W2Nb2C3 in C2/m; r2SCAN; mean distance from the W site to its 5 nearest neighbours 2.169 Å